DFT results

We ran binary-encounter-Bethe (BEB) theory on Hartree-Fock orbitals with an ωB97M-V threshold on gaseous RuOCl3 (name: trichlorooxoruthenium) (remark: not checked against measurements; Hartree-Fock's electronic state may differ from DFT's) and found that its ⟨σ_ion v⟩ for Maxwellian electrons at kT_e = 2 eV is 1.7e-16 m³/s, its ⟨σ_ion v⟩ for Maxwellian electrons at kT_e = 3 eV is 1.8e-15 m³/s, its ⟨σ_ion v⟩ for Maxwellian electrons at kT_e = 5 eV is 1.4e-14 m³/s and its ⟨σ_ion v⟩ for Maxwellian electrons at kT_e = 10 eV is 8.4e-14 m³/s.

We ran r2SCAN+rVV10 on fluorinated ZrO2(-111) (monoclinic, rearranged, with F) + 3.0 adsorbed HF per nm² (1.33 nm² surface cell) (remark: a rebuilt layer, which a real surface needn't reach) and found that its modification-induced vacuum level shift, measured against the potential deep inside the slab is -0.07 eV.

When Nb_3 on single-layer WSe2 (most stable structure located, not reacted with the substrate) is calculated with rev-vdW-DF2 (remark: the same calculation in r2SCAN+rVV10 missed its lab check; the program warned about an electronic state; a cluster changed between flat and heaped in this method), the mean adsorption energy per atom relative to free atoms (positive = exothermic) is 4.10 eV.

We ran r2SCAN+rVV10//rev-vdW-DF2 on the reaction Ti(N(CH3)2)4(g) + 3 Al(CH3)3(g) + 5/2 H2(g) → Al3Ti(s) + 4 CH3NCH2(g) + 9 CH4(g) (remark: this method missed its lab check, putting depositions too far uphill) and found that its electronic energy change of the reaction, ΔE is -1.02 eV, its ΔrG at 200 °C, pi = 1 bar for every gas is -4.26 eV, its ΔrG at 300 °C, pi = 1 bar for every gas is -4.95 eV and its ΔrG at 400 °C, pi = 1 bar for every gas is -5.62 eV.

We ran r2SCAN with a full core hole on an O atom (neighbours Ga at 1.94 Å (which has 5 O), Zn at 2.00 Å (5 O), In at 2.10 Å (5 O)) in amorphous In-Ga-Zn oxide (In:Ga:Zn = 2:1:1) (defect-free, quenched sample 1, 1 eV broadening, energy scale calibrated to ZnO's measured peak) (remark: not checked against measurements; a learned potential made the glass) and found that its O K-edge absorption intensity at the top of peak 1 of 3 (as a cross section) is 1.00 Mb, its O K-edge XANES peak height (absolute cross section, 2nd of 3 peaks) is 0.75 Mb and its O K-edge XANES peak cross-section (peak 3 of 3) is 0.34 Mb.

When an N vacancy near the SiO2/Si3N4 interface (within a-Si3N4, 3.1 Å beyond interface 1, first shell of 3 Si) is calculated with TASK (remark: one site in one model; a nearby site is lower; a lower state of another sort isn't counted; the same calculation in HSE06 missed its lab check), the U_eff = E(q+1) + E(q−1) − 2E(q) at q = -1 is 1.69 eV.

We ran CCSD(T)//ωB97X-D3(BJ) on the gas-phase abstraction SiH3N(CH3)2 + OH → SiH2N(CH3)2 + H2O and found that its 298 K reaction enthalpy is -121.3 kJ mol⁻¹.

When beryllium- and titanium-codoped wurtzite GaN, with 4.17% and 4.17% of cation sites occupied, respectively (fully relaxed, single Ga44Be2Ti2N48 SQS) is calculated with r2SCAN+rVV10, the mean Z* of Ga normal to the c axis is 2.65 e, the mean Born dynamical charge of Ga along [0001] or [001] (c axis) is 2.79 e, the mean Z* of Be normal to the c axis is 1.87 e, the mean Born dynamical charge of Be along [0001] or [001] (c axis) is 1.99 e, the mean Z* of Ti normal to the c axis is 3.27 e and the mean Born dynamical charge of Ti along [0001] or [001] (c axis) is 3.75 e.